Calculated properties

r²SCAN predicts that an ordered alloy with C on 1 of 8 P sites in InP [F-43m] (neutral In8P7C cell of symmetry F-43m, in tension along [111], other stresses relaxed) has a volume change (at 1% tensile strain) of 0.5 %, a volume change (at 2.5% tensile strain) of 1.2 %, a volume change (at 5% tensile strain) of 2.4 %, a volume change (at 7.5% tensile strain) of 3.7 %, a volume change (at 10% tensile strain) of 5.3 % and a volume change (at 12.5% tensile strain) of 7.2 %.
r2SCAN+rVV10 gives the band of the N-C stretch of CH2 bonded to C and N (mixed with the N-C stretch of CH3 bonded to N; skeletal bend at Hf bonded to two N and two O; 2 modes per cell) at the reacting site after the step O-H* + O-Hf(NEtMe)3* → (O)2Hf(NEtMe)2* + HNEtMe (earlier: Hf(NEtMe)4 binds at O-H and loses NEtMe as HNEtMe) on amorphous SiO2 with 4.1 OH per nm² (1.5 nm² cell) (remark: such values missed their lab check in r2SCAN+rVV10; one small patch, and a learned potential made the glass; the product may have lower forms) a harmonic wavenumber of the band's lowest mode of 1163 cm-1, a harmonic wavenumber of the band's highest mode of 1181 cm-1, a harmonic wavenumber (as seen by a field normal to the surface) of 1180 cm-1 and a harmonic wavenumber (as seen by a field parallel to the surface) of 1169 cm-1.
r²SCAN predicts that aluminum and tantalum co-doped ZrO2, antipolar orthorhombic phase (Pbca), at 3.12% and 3.12% of cation sites, respectively (stress-free, one quasi-random Zr30AlTaO64 cell) (remark: not checked against measurements) has a shortest edge of the pseudocubic cell of 5.031 Å, a middle edge of the pseudocubic cell of 5.084 Å and a longest edge of the pseudocubic cell of 5.249 Å.
rev-vdW-DF2 gives C6H6 adlayer on Si-terminated Mo3Si(110) (2.03 nm² cell) (remark: not checked against measurements) a mean adsorption energy per adsorbate (negative if bound) (0.5 per nm²) of -0.52 eV, a mean adsorption energy per adsorbate (negative if bound) (1.0 per nm²) of -0.54 eV, a mean adsorption energy per adsorbate (negative if bound) (1.5 per nm²) of -0.53 eV, a mean adsorption energy per adsorbate (negative if bound) (2.0 per nm²) of -0.54 eV, a mean adsorption energy per adsorbate (negative if bound) (2.5 per nm²) of -0.53 eV and a mean adsorption energy per adsorbate (negative if bound) (3.0 per nm²) of -0.53 eV.